Computed values

formula	symmetry	method	onset of strong absorption (10 per μm) [eV]	reflectance at 589 nm [%]	refractive index at 589 nm	extinction coefficient at 589 nm	refractive index at 193 nm	extinction coefficient at 193 nm
Li₈SrCaBi₄ intermetallic	P2/m	EV93	1.705	49.45	4.735	2.139	0.736	1.713